Computed values

At the PET-OMat-S (machine-learned potential) level, tetragonal Nb2RhSi2 (P4/mbm, no. 127) shows a heat of formation of -0.68 eV atom⁻¹.
At the DFT-HSE06 level, rhombohedral ordered Mg0.5Zn0.5SnO3 (R3, no. 146) (remark: without LO-TO splitting) shows a highest optical phonon frequency at Γ of 648 cm⁻¹.
At the DFT-PBEsol level, Na3BiS4 (I-42m) (remark: doubtful) shows a hole effective mass (harmonic mean over directions) of 1.944 m_e.
At the DFT-PBEsol level, hexagonal Ti3Pt2CoAl3 (P-62m, no. 189) (remark: without LO-TO splitting) shows a highest optical phonon frequency at Γ of 365 cm⁻¹.
At the DFT-r2SCAN level, monoclinic Na2Li2TiO4 (C2/m, no. 12) shows a heat of formation of -2.41 eV atom⁻¹.
According to DFT-HSE06, cubic MoRu (Pm-3m, no. 221) (remark: doubtful: it includes the strain energy of another functional's geometry) has a heat of formation of 0.32 eV atom⁻¹.
According to MACE-MPA-0 (machine-learned potential), trigonal AlIr2Sn2 (P-3m1, no. 164) (remark: without LO-TO splitting) has a highest optical phonon frequency at Γ of 265 cm⁻¹.
According to MACE-MPA-0 (machine-learned potential), tetragonal ScTiO (P4/nmm, no. 129) has an atomic volume of 13.2 A^3/atom.